Calculations on Si-site P (P_{Si}) in sinoite (Si2N2O) (net spin moment: 1 μB for charge 0, 0 μB for charge -1) with DD-r²SCAN (remark: one charge is never the lowest (negative U); it has rearranged away from the named sites; one vibration describes it poorly; such values missed their lab check) yield a dimensionless Huang–Rhys coupling constant S for the defect relaxing in charge state 0 from its charge -1 geometry of 45, a ħΩ (charge 0, 0/-1 configuration coordinate) of 56 meV, a dimensionless Huang–Rhys coupling constant S for the defect relaxing in charge state -1 from its charge 0 geometry of 62, a ħΩ (charge -1, 0/-1 configuration coordinate) of 42 meV and a spectral width of the emission at T = 0 K (h⁺ capture, initial q = -1) of 0.54 eV. With HISS, we obtain for Zn on Hf's site in HfSiO4 (I41/amd) (net spin 0 μB at charge 0 and 1 μB at charge -1, in a metastable form at charge -1) (remark: a lower electronic state was found; one charge is never the lowest (negative U); one vibration describes it poorly; such values missed their lab check) a dimensionless Huang–Rhys coupling constant S for the defect relaxing in charge state 0 from its charge -1 geometry of 36, a ħΩ (charge 0, 0/-1 configuration coordinate) of 92 meV, a dimensionless Huang–Rhys coupling constant S for the defect relaxing in charge state -1 from its charge 0 geometry of 160 and a ħΩ (charge -1, 0/-1 configuration coordinate) of 32 meV. With HISS, we obtain for an Y vacancy (V_{Y}) in cubic Y2O3 (Ia-3, cubic) (Y site type: 6 × O at mean 2.28 Å, spin polarization 0 μB at q = -1 and 1 μB at q = -2, metastable minimum used for q = -2) (remark: one charge is never the lowest (negative U); a lower electronic state was found; one vibration describes it poorly; such values missed their lab check) a dimensionless Huang–Rhys coupling constant S for the defect relaxing in charge state -1 from its charge -2 geometry of 30, a ħΩ (charge -1, -1/-2 configuration coordinate) of 118 meV and a ħΩ (charge -2, -1/-2 configuration coordinate) of 42 meV. Calculations on Mg-site Pt (Pt_{Mg}) in periclase (MgO) (net spin moment: 1 μB for charge -1, 0 μB for charge -2) with DD-r²SCAN (remark: one vibration describes it poorly; such values missed their lab check) yield a dimensionless Huang–Rhys coupling constant S for the defect relaxing in charge state -1 from its charge -2 geometry of 130, a ħΩ (charge -1, -1/-2 configuration coordinate) of 16 meV, a dimensionless Huang–Rhys coupling constant S for the defect relaxing in charge state -2 from its charge -1 geometry of 100, a ħΩ (charge -2, -1/-2 configuration coordinate) of 19 meV and a spectral width of the emission at T = 0 K (h⁺ capture, initial q = -2) of 0.51 eV. With DD-r²SCAN, we obtain for a native O interstitial (O_{i}) in m-ZrO2 (net spin moment: 1 μB for charge +1, 0 μB for charge 0) (remark: one charge is never the lowest (negative U); one vibration describes it poorly; from an extrapolated curve; such values missed their lab check) a dimensionless Huang–Rhys coupling constant S for the defect relaxing in charge state +1 from its charge 0 geometry of 45. With hybrid DFT (HSE06), we obtain for the S–Li complex (S_{O}–Li_{i}) in α-quartz SiO2 (net spin moment: 0 μB for charge +1, 1 μB for charge 0) (remark: a lower electronic state was found; one charge is never the lowest (negative U); the pair isn't bound at some charges; one vibration describes it poorly; such values missed their lab check) a dimensionless Huang–Rhys coupling constant S for the defect relaxing in charge state +1 from its charge 0 geometry of 92, a ħΩ (charge +1, +1/0 configuration coordinate) of 49 meV, a ħΩ (charge 0, +1/0 configuration coordinate) of 35 meV and a spectral width of the emission at T = 0 K (h⁺ capture, initial q = 0) of 0.60 eV. Calculations on B-site Si (Si_{B}) in h-BN (P6_3/mmc, hexagonal) (net spin moment: 0 μB for charge +1, 1 μB for charge 0) with HISS (remark: one vibration describes it poorly; from an extrapolated curve; such values missed their lab check) yield a dimensionless Huang–Rhys coupling constant S for the defect relaxing in charge state 0 from its charge +1 geometry of 99. Calculations on a vacancy of O in alpha-quartz GeO2 (P3121) (net spin 0 μB at charge +2 and 1 μB at charge +1) with hybrid DFT (HSE06) (remark: one charge is never the lowest (negative U); one vibration describes it poorly; from an extrapolated curve; such values missed their lab check) yield a dimensionless Huang–Rhys coupling constant S for the defect relaxing in charge state +1 from its charge +2 geometry of 170. Calculations on a Zn vacancy (V_{Zn}) in cubic ZnSe (total magnetic moment 0 μB for q = 0 and 1 μB for q = -1, metastable configuration at q = -1) with DD-r²SCAN (remark: one vibration describes it poorly; from an extrapolated curve; such values missed their lab check) yield a dimensionless Huang–Rhys coupling constant S for the defect relaxing in charge state 0 from its charge -1 geometry of 33. With DFT (r2SCAN), we obtain for a H interstitial defect (H_{i}) in bixbyite Sc2O3 (net spin moment: 0 μB for charge +1, 1 μB for charge 0) (remark: one charge is never the lowest (negative U); one vibration describes it poorly; such values missed their lab check) a dimensionless Huang–Rhys coupling constant S for the defect relaxing in charge state +1 from its charge 0 geometry of 47, a ħΩ (charge +1, +1/0 configuration coordinate) of 95 meV and a ħΩ (charge 0, +1/0 configuration coordinate) of 68 meV. With DFT (r2SCAN), we obtain for Hf on Al's site next to interstitial H in α-Al2O3 (R-3c) (net spin 0 μB at charge +2 and 1 μB at charge +1, in a metastable form at charge +2) (remark: one charge is never the lowest (negative U); the pair isn't bound at some charges; one vibration describes it poorly; such values missed their lab check) a dimensionless Huang–Rhys coupling constant S for the defect relaxing in charge state +2 from its charge +1 geometry of 33, a ħΩ (charge +2, +2/+1 configuration coordinate) of 128 meV, a dimensionless Huang–Rhys coupling constant S for the defect relaxing in charge state +1 from its charge +2 geometry of 39 and a ħΩ (charge +1, +2/+1 configuration coordinate) of 55 meV.